Simulation summary

[PET-OMat-S (machine-learned potential)] Y₆ScGaN₈ in No. 12: bulk modulus = 157 GPa
[revPBE] ScAlN₂(112̄0) in No. 156, thickness t = 6.7 Å: electron affinity = 1.97 eV
[HSE] PdTe₂ (palladium ditelluride) in No. 205, (111) surface plane, thickness t = 7.6 Å: calculated band gap = 0.00 eV [observed: bulk PdTe2 (C6, P-3m1): band gap = 0 eV (a metal, no gap)]
[r²SCAN] MgAlB₄(100) in No. 71, thickness t = 6.1 Å: work function = 4.66 eV